o-HfO$_2$ (space group Pca2$_1$, orthorhombic), Al-for-Hf substitution complexed with an Al-for-Hf substitution (Al$_\text{Hf}$–Al$_\text{Hf}$), charge -1, spin 1/2, about C1 symmetry, nucleus: Hf with 7 O at 2.05 to 2.33 Å, 3.48 Å from the atom with the most spin by DD-PBE0 on HSE06 geometries (remark: this charge is never the stable one; the electron may be partly the host's own; the isotropic part lacks core polarization) => ¹⁷⁷Hf Fermi contact hyperfine interaction -5.17 MHz, ¹⁷⁷Hf anisotropic hyperfine parameter b (A∥ = a + 2b) 0.27 MHz